Simulation summary

compound, symmetry, case, functional, remark, result
Si-Ge bond breaking by F⁻(aq) in SiGe modeled as a Si(OH)F₂-GeH₃ cluster, -, "associative pathway, 3 additional explicit waters, etchant concentration 1 mol/L", DLPNO-CCSD(T)/CBS//B3LYP-D4 plus ωB97M-V/SMD solvation, "this method missed its lab check; in ωB97M-V/SMD it lies below a neighboring minimum, so is no barrier from that side", "relative Gibbs energy of TS1 (Si-F formation, 25 °C, separated reactants taken as zero) 19.6 kJ/mol; Gibbs free energy change at 25 °C from the isolated reactants to the third transition state (transfer of hydrogen) 25.5 kJ/mol; G(TS4) − G(separated reactants) for H transfer at 25 °C 36.3 kJ/mol"
AlH₃(N(CH₃)₃) on the F-covered Mo(110) surface (10.7 F nm⁻²), -, slab cell with a surface area of 1.12 nm², rev-vdW-DF2, "this method missed its lab check on clean surfaces; the layer rearranges into a higher form than its reference, and a lower one may exist; an adsorbed state may be short-lived; it may split as it lands; the layer has a lower arrangement that the search missed", ΔΔE_ads vs. clean surface (positive = weaker binding) 0.17 eV
β-Si₃N₄, #176, "complex of a titanium dopant on a silicon site and a nitrogen-site vacancy, nitrogen site having 3 silicon neighbours, mean distance 1.74 Å, excess of spin-up over spin-down worth 0 μB at charge -1 and 1 μB at charge -2, charge -1 relaxed to a metastable form", hybrid DFT (HSE06), such energies were too low in their lab check, "vertical luminescence energy for conduction-band electron capture, initial defect charge -1 1.41 eV; vertical optical ionization energy, electron to the conduction band, initial charge state -2 2.62 eV; vertical emission energy for radiative hole capture at charge state -2 3.14 eV; vertical photoionization energy for hole emission from charge state -1 4.36 eV"
β-Ga₂O₃, -, "complex of an indium dopant on a gallium site and a gallium-site vacancy, charge -2, spin 1/2, on the Ga site with 4 O at a mean 1.84 Å and the Ga site with 6 O at a mean 2.00 Å, about Cs symmetry, nucleus: O with 4 Ga at 1.87 to 2.10 Å, 2.72 Å from the atom with the most spin, mean of 2 alike", hybrid DFT (HSE06), -, ¹⁷O A_iso -4.25 MHz; anisotropic ¹⁷O hyperfine coupling constant b (A∥ = a + 2b) -5.03 MHz; ¹⁷O CQ -2.33 MHz; quadrupolar asymmetry parameter ηQ 0.34; spin-up minus spin-down electron count in the atom's Voronoi cell 0.026 electrons; local s-channel spin population (PAW-sphere projection) 0.001 electrons